Computed values

r2SCAN, against HSE06's band edges gives a substitutional aluminum impurity at the titanium site (Al_Ti) in Ti₃SnO₈ in Immm, #71 a position of the defect's donor level below E_CBM of 3.00 eV, a distance of the deepest charge transition level from the closer band edge of 0.38 eV and an energy of the defect's acceptor level (E_VBM = 0) of 0.38 eV.
r2SCAN, against HSE06's band edges gives the nitrogen self-interstitial (Nᵢ) in GaN a position of the defect's donor level below E_CBM of 1.20 eV, an energy of the defect's acceptor level (E_VBM = 0) of 2.61 eV and a distance of the deepest charge transition level from the closer band edge of 1.20 eV.
r2SCAN, against HSE06's band edges predicts that a substitutional vanadium impurity at the molybdenum site in YMoN₃ in C2/c, #15 has a position of the defect's donor level below E_CBM of 1.86 eV, an energy of the defect's acceptor level (E_VBM = 0) of 1.12 eV and a distance of the deepest charge transition level from the closer band edge of 1.12 eV.
r2SCAN, against HSE06's band edges gives a substitutional copper impurity at the calcium site (Cu_Ca) in Ca₃Si₂O₇ in P2₁/c, #14 a position of the defect's donor level below E_CBM of 5.39 eV, an energy of the defect's acceptor level (E_VBM = 0) of 3.25 eV and a distance of the deepest charge transition level from the closer band edge of 2.92 eV.
r2SCAN, against HSE06's band edges predicts that a substitutional zirconium impurity at the arsenic site (Zr_As) in Ag₃AsS₄ in Pmn2₁, #31 has a position of the defect's donor level below E_CBM of 1.33 eV, an energy of the defect's acceptor level (E_VBM = 0) of 0.23 eV and a distance of the deepest charge transition level from the closer band edge of 0.23 eV.
a hydrogen-like model (on r2SCAN's band mass) gives interstitial Mg in InGa2AlO6 in C2/c (remark: a hydrogen-like estimate) a position of the defect's donor level below E_CBM of 0.04 eV and a distance of the deepest charge transition level from the closer band edge of 0.15 eV.
a hydrogen-like model (on r2SCAN+rVV10's band mass) gives Hf on Bi's site in BiS2 in C2/m (remark: a hydrogen-like estimate) a position of the defect's donor level below E_CBM of 0.00 eV and a distance of the deepest charge transition level from the closer band edge of 0.00 eV.
r2SCAN+rVV10, against HSE06's band edges gives a substitutional tin impurity at the arsenic site (Sn_As) in hatchite (TlAgPbAs₂S₅) a position of the defect's donor level below E_CBM of 1.30 eV, an energy of the defect's acceptor level (E_VBM = 0) of 0.82 eV and a distance of the deepest charge transition level from the closer band edge of 0.82 eV.
r2SCAN+rVV10, against HSE06's band edges predicts that a substitutional thallium impurity at the cadmium site (Tl_Cd) in ordered Mg₀.₂₅Cd₀.₇₅S in P4̄3m, #215 has a position of the defect's donor level below E_CBM of 1.01 eV and a distance of the deepest charge transition level from the closer band edge of 1.01 eV.
r2SCAN, against HSE06's band edges gives a fluorine interstitial (Fᵢ) in ZrSnO₄ in Cmmm, #65 a position of the defect's donor level below E_CBM of 1.98 eV, a distance of the deepest charge transition level from the closer band edge of 1.92 eV and an energy of the defect's acceptor level (E_VBM = 0) of 1.92 eV.
r2SCAN, against HSE06's band edges predicts that Cr on Ga's site in CaGa2O4 in P21/c has a position of the defect's donor level below E_CBM of 1.78 eV, a distance of the deepest charge transition level from the closer band edge of 1.78 eV and an energy of the defect's acceptor level (E_VBM = 0) of 4.85 eV.
r2SCAN+rVV10, against HSE06's band edges predicts that a substitutional rhodium impurity at the cadmium site (Rh_Cd) in Cd₃Te₂S in P3m1, #156 has a position of the defect's donor level below E_CBM of 0.56 eV and a distance of the deepest charge transition level from the closer band edge of 0.44 eV.
r2SCAN, against HSE06's band edges gives interstitial Co in SrCaZn2As3 in C2/m a position of the defect's donor level below E_CBM of 0.35 eV and a distance of the deepest charge transition level from the closer band edge of 0.35 eV.
r2SCAN, against HSE06's band edges gives a hydrogen interstitial (Hᵢ) in iridarsenite (IrAs₂) a position of the defect's donor level below E_CBM of 0.09 eV, a distance of the deepest charge transition level from the closer band edge of 0.09 eV, an energy of the defect's acceptor level (E_VBM = 0) of 1.26 eV and a defect formation energy of interstitial hydrogen in the +1 charge state for EF at the top of the valence band of 1.10 eV.
r2SCAN, against HSE06's band edges predicts that a manganese substitutional (Mn_B) in γ-B has a position of the defect's donor level below E_CBM of 0.45 eV and a distance of the deepest charge transition level from the closer band edge of 0.45 eV.
r2SCAN, against HSE06's band edges gives a cobalt interstitial (Coᵢ) in stannite-type Cu₂ZnSnS₄ a position of the defect's donor level below E_CBM of 0.19 eV and a distance of the deepest charge transition level from the closer band edge of 0.26 eV.
a hydrogen-like model (on r2SCAN's band mass) gives an arsenic interstitial (Asᵢ) in SnTaO₃ in C2, #5 (remark: a hydrogen-like estimate) a position of the defect's donor level below E_CBM of 0.00 eV and a distance of the deepest charge transition level from the closer band edge of 0.01 eV.
r2SCAN+rVV10, against HSE06's band edges gives the sulfur self-interstitial (Sᵢ) in Ag₂CdSnSe₃S in Cm, #8 a position of the defect's donor level below E_CBM of 0.62 eV and a distance of the deepest charge transition level from the closer band edge of 0.20 eV.
r2SCAN, against HSE06's band edges predicts that a sodium interstitial (Naᵢ) in orthorhombic CaZrO₃ in Pnma, #62 has a position of the defect's donor level below E_CBM of 0.21 eV and a distance of the deepest charge transition level from the closer band edge of 0.21 eV.
r2SCAN, against HSE06's band edges predicts that a substitutional magnesium impurity at the bismuth site (Mg_Bi) in BiTaO₄ in Pnna, #52 has a position of the defect's donor level below E_CBM of 3.83 eV, an energy of the defect's acceptor level (E_VBM = 0) of 0.62 eV and a distance of the deepest charge transition level from the closer band edge of 0.62 eV.
r2SCAN+rVV10, against HSE06's band edges predicts that Hf on As's site in As16S17 in P1 has a position of the defect's donor level below E_CBM of 1.61 eV, an energy of the defect's acceptor level (E_VBM = 0) of 1.29 eV, a distance of the deepest charge transition level from the closer band edge of 1.24 eV, a defect-related photoluminescence (PL) peak energy of 0.89 eV and a classical energy barrier to non-radiative capture at the defect of 0.51 eV.
r2SCAN, against HSE06's band edges predicts that a substitutional nickel impurity at the gallium site (Ni_Ga) in β-Ga₂O₃ has a position of the defect's donor level below E_CBM of 2.56 eV, an energy of the defect's acceptor level (E_VBM = 0) of 2.27 eV and a distance of the deepest charge transition level from the closer band edge of 1.91 eV.
r2SCAN+rVV10, against HSE06's band edges predicts that a substitutional magnesium impurity at the tellurium site (Mg_Te) in BaTeS₃ in Pnma, #62 has a position of the defect's donor level below E_CBM of 1.93 eV, an energy of the defect's acceptor level (E_VBM = 0) of 1.53 eV and a distance of the deepest charge transition level from the closer band edge of 1.15 eV.
r2SCAN, against HSE06's band edges gives a substitutional copper impurity at the silicon site (Cu_Si) in 3C-SiC a position of the defect's donor level below E_CBM of 1.94 eV, an energy of the defect's acceptor level (E_VBM = 0) of 1.59 eV and a distance of the deepest charge transition level from the closer band edge of 0.64 eV.
r2SCAN, against HSE06's band edges predicts that a substitutional zirconium impurity at the bismuth site (Zr_Bi) in Ba₂ErBiO₆ in C2/m, #12 (remark: 4f levels left out) has a position of the defect's donor level below E_CBM of 2.75 eV, an energy of the defect's acceptor level (E_VBM = 0) of 0.99 eV and a distance of the deepest charge transition level from the closer band edge of 0.99 eV.
r2SCAN+rVV10, against HSE06's band edges predicts that a substitutional chromium impurity at the scandium site (Cr_Sc) in Ba₃ScBi₃ in Cmce, #64 has a position of the defect's donor level below E_CBM of 1.11 eV, an energy of the defect's acceptor level (E_VBM = 0) of 0.39 eV and a distance of the deepest charge transition level from the closer band edge of 0.39 eV.
r2SCAN, against HSE06's band edges gives Sc on Hf's site in Hf2(CN2)N2 in P-3m1 a position of the defect's donor level below E_CBM of 2.94 eV, a distance of the deepest charge transition level from the closer band edge of 0.60 eV and an energy of the defect's acceptor level (E_VBM = 0) of 0.60 eV.
r2SCAN+rVV10, against HSE06's band edges predicts that Mo on Ta's site in Ta2W2O11 in R-3m has a position of the defect's donor level below E_CBM of 1.15 eV, an energy of the defect's acceptor level (E_VBM = 0) of 3.37 eV and a distance of the deepest charge transition level from the closer band edge of 1.15 eV.
a hydrogen-like model (on r2SCAN's band mass) predicts that Ti on Al's site in Zn2AlO2N in Cmc21 (remark: a hydrogen-like estimate) has a position of the defect's donor level below E_CBM of 0.05 eV and a distance of the deepest charge transition level from the closer band edge of 0.05 eV.
r2SCAN, against HSE06's band edges gives a calcium interstitial (Caᵢ) in ordered Ge₀.₂₅Si₀.₇₅O₂ in P3₂21, #154 a position of the defect's donor level below E_CBM of 2.83 eV, an energy of the defect's acceptor level (E_VBM = 0) of 5.44 eV and a distance of the deepest charge transition level from the closer band edge of 2.83 eV.
r2SCAN, against HSE06's band edges predicts that an oxygen interstitial (Oᵢ) in wurtzite ZnS has a position of the defect's donor level below E_CBM of 2.91 eV, an energy of the defect's acceptor level (E_VBM = 0) of 2.37 eV and a distance of the deepest charge transition level from the closer band edge of 1.07 eV.
r2SCAN, against HSE06's band edges predicts that a substitutional rhodium impurity at the zirconium site (Rh_Zr) in cubic ZrW₂O₈ in P2₁3, #198 has a position of the defect's donor level below E_CBM of 3.83 eV, an energy of the defect's acceptor level (E_VBM = 0) of 2.06 eV and a distance of the deepest charge transition level from the closer band edge of 2.06 eV.